Calculated properties

Task: estimate the PBEsol+DMFT result for ZrTaTiWC4 (Cm).
Answer: largest persistent d-electron local moment in the paramagnet 0.039 μ_B, largest instantaneous d-shell magnetic moment 1.504 μ_B and quasiparticle mass enhancement factor m*/mb 1.019

Task: estimate the PBEsol+DMFT result for Ru3Ir2Co (P-3m1).
Answer: largest persistent d-electron local moment in the paramagnet 0.555 μ_B and largest instantaneous d-shell magnetic moment 1.600 μ_B

Q: What does PBEsol+DMFT give for Ti2CO (P4/mmm)?
A: The largest persistent d-electron local moment in the paramagnet is 0.155 μ_B, the largest instantaneous d-shell magnetic moment is 1.511 μ_B and the quasiparticle mass enhancement factor m*/mb is 1.240.

Q: What does PBEsol+DMFT give for a neutral vacancy on the Pd sublattice in VPdNi6 (P4/mmm) (32-atom cell)?
A: The largest persistent d-electron local moment in the paramagnet is 0.239 μ_B and the largest instantaneous d-shell magnetic moment is 1.940 μ_B.

Task: estimate the PBEsol+DMFT result for MnNi2 (I4_1/amd).
Answer: largest persistent d-electron local moment in the paramagnet 3.365 μ_B and largest instantaneous d-shell magnetic moment 3.561 μ_B

Q: What does PBEsol+DMFT give for RuNbO4 (R-3m)?
A: The largest persistent d-electron local moment in the paramagnet is 0.747 μ_B and the largest instantaneous d-shell magnetic moment is 1.470 μ_B.

Q: What does PBEsol+DMFT give for a substitutional Ni impurity at the Co site in Ir7Co (Fm-3m) (1 in 4)?
A: The largest persistent d-electron local moment in the paramagnet is 0.870 μ_B and the largest instantaneous d-shell magnetic moment is 1.681 μ_B.

Q: What does PBEsol+DMFT give for Fe2Ga3 (0001) (P-3m1) (9.8 Å film)?
A: The largest persistent d-electron local moment in the paramagnet is 1.856 μ_B and the largest instantaneous d-shell magnetic moment is 2.336 μ_B.

Task: estimate the PBEsol+DMFT result for NiAu4Ag (P4/mmm).
Answer: largest persistent d-electron local moment in the paramagnet 0.379 μ_B, largest instantaneous d-shell magnetic moment 1.006 μ_B and quasiparticle mass enhancement factor m*/mb 1.743

Q: What does PBEsol+DMFT give for Y3Co2Ni (110) (P4/mmm) (7.0 Å film)?
A: The largest persistent d-electron local moment in the paramagnet is 0.680 μ_B, the largest instantaneous d-shell magnetic moment is 1.542 μ_B and the quasiparticle mass enhancement factor m*/mb is 1.813.

Task: estimate the PBEsol+DMFT result for Ti2Cr2CN3 (R-3m).
Answer: largest persistent d-electron local moment in the paramagnet 1.589 μ_B and largest instantaneous d-shell magnetic moment 2.371 μ_B

Task: estimate the PBEsol+DMFT result for a substitutional Fe impurity at the Mn site in MnCuZn6 (P4/mmm) (1 in 4).
Answer: largest persistent d-electron local moment in the paramagnet 2.783 μ_B and largest instantaneous d-shell magnetic moment 3.040 μ_B

Q: What does PBEsol+DMFT give for a substitutional Fe impurity at the Mn site in MgMnSn4 (Fmmm) (1 in 4)?
A: The largest persistent d-electron local moment in the paramagnet is 1.111 μ_B and the largest instantaneous d-shell magnetic moment is 2.298 μ_B.

Task: estimate the PBEsol+DMFT result for a 2D form of NiTa2S6 (C2/m) (2 layers).
Answer: largest persistent d-electron local moment in the paramagnet 0.000 μ_B, largest instantaneous d-shell magnetic moment 0.983 μ_B and quasiparticle mass enhancement factor m*/mb 1.024

Q: What does PBEsol+DMFT give for Ag substituting for Mg in MgRh2In (Fm-3m) (25% Ag)?
A: The largest persistent d-electron local moment in the paramagnet is 0.072 μ_B and the largest instantaneous d-shell magnetic moment is 1.109 μ_B.

Task: estimate the PBEsol+DMFT result for CrTiHfN3 (P3m1) (remark: not the ground state).
Answer: largest persistent d-electron local moment in the paramagnet 1.819 μ_B and largest instantaneous d-shell magnetic moment 2.383 μ_B

Task: estimate the PBEsol+DMFT result for a substitutional La impurity at the Ca site in CaV2O5 (Pmmn) (1 in 4).
Answer: largest persistent d-electron local moment in the paramagnet 1.217 μ_B and largest instantaneous d-shell magnetic moment 1.731 μ_B

Task: estimate the PBEsol+DMFT result for WIr2Co (Amm2).
Answer: largest persistent d-electron local moment in the paramagnet 0.314 μ_B and largest instantaneous d-shell magnetic moment 1.491 μ_B

Q: What does PBEsol+DMFT give for FePt2Sn4 (P-1)?
A: The largest persistent d-electron local moment in the paramagnet is 2.267 μ_B and the largest instantaneous d-shell magnetic moment is 2.525 μ_B.

Task: estimate the PBEsol+DMFT result for Ni substituting for Cr in CrWN2 (Cm) (1 in 8).
Answer: largest persistent d-electron local moment in the paramagnet 2.671 μ_B and largest instantaneous d-shell magnetic moment 2.976 μ_B

Task: estimate the PBEsol+DMFT result for Fe6CoGe (C2/m).
Answer: largest persistent d-electron local moment in the paramagnet 2.235 μ_B and largest instantaneous d-shell magnetic moment 2.557 μ_B

Task: estimate the PBEsol+DMFT result for a neutral Na-on-Mn antisite in Na2MnSnSe4 (P-4) (32-atom cell).
Answer: largest persistent d-electron local moment in the paramagnet 4.773 μ_B and largest instantaneous d-shell magnetic moment 4.797 μ_B

Q: What does PBEsol+DMFT give for HfCrP (10-10) (P-62m) (5.7 Å film)?
A: The largest persistent d-electron local moment in the paramagnet is 1.991 μ_B and the largest instantaneous d-shell magnetic moment is 2.737 μ_B.

Task: estimate the PBEsol+DMFT result for Mg2Ni3As (R-3m).
Answer: largest persistent d-electron local moment in the paramagnet 0.055 μ_B and largest instantaneous d-shell magnetic moment 0.935 μ_B